Calculated properties

Task: estimate the rev-vdW-DF2 result for CH3NH* dissociation to CH2NH* + H* on the HfN(100) surface exposing both Hf and N (remark: this method missed its lab check; the program warned about an electronic state).
Answer: activation barrier from the adsorbed reactant 0.84 eV